Computed values

With r2SCAN, we obtain for interstitial helium (Heᵢ) in CrNa₂O₃ [Cc, monoclinic] (remark: in a cell of 12 atoms) a binding energy of one added He atom of -0.57 eV and a volume that one added He atom takes up of 19.2 Å³.
Calculations on interstitial helium (Heᵢ) in W₂Ti₇C₆Sb₂ [C2/m, monoclinic] with PBEsol yield a binding energy of one added He atom of -1.30 eV, a volume that one added He atom takes up of 6.3 Å³ and a change of the cell's net moment with one He atom added of 0.00 μB.
With r2SCAN, we obtain for interstitial He in La2Zr3N6 [C2/m] a binding energy of one added He atom of -0.35 eV, a volume that one added He atom takes up of 1.1 Å³ and a change of the cell's net moment with one He atom added of 0.00 μB.
Calculations on interstitial He in CaPd3O4 [Pm-3n] with r2SCAN (remark: in a cell of 16 atoms) yield a binding energy of one added He atom of -2.29 eV and a volume that one added He atom takes up of 5.5 Å³.
Calculations on interstitial helium (Heᵢ) in Ta₄Sc₄SiC₆ [P2/m, monoclinic] with r2SCAN (remark: in a cell of 30 atoms) yield a binding energy of one added He atom of -0.81 eV and a volume that one added He atom takes up of 4.9 Å³.
Calculations on interstitial He in LuNb3O6 [R-3] with r2SCAN (remark: in a cell of 20 atoms) yield a binding energy of one added He atom of -0.01 eV and a volume that one added He atom takes up of 0.2 Å³.
Calculations on interstitial helium (Heᵢ) in ZrAs₂O₇ [P-1, triclinic] with r2SCAN (remark: in a cell of 20 atoms) yield a binding energy of one added He atom of -0.07 eV and a volume that one added He atom takes up of 6.5 Å³.
With r2SCAN, we obtain for interstitial helium (Heᵢ) in GaNb₆C₄ [Cmcm, orthorhombic] a binding energy of one added He atom of -3.87 eV, a volume that one added He atom takes up of 5.8 Å³ and a change of the cell's net moment with one He atom added of 0.00 μB.